Simulation summary

Formula; Space group; System; Functional; Remark; Density of states within about 0.2 eV of the Fermi level [states/eV per atom]
Sc1 Zn2 Zr1; Cmcm; (010) slab, t_film = 4.7 Å; LDA; -; 1.516
Fe1 V2 W1; Fm3̄m; (110) slab, t_film = 8.3 Å; r²SCAN+rVV10; doubtful; 0.837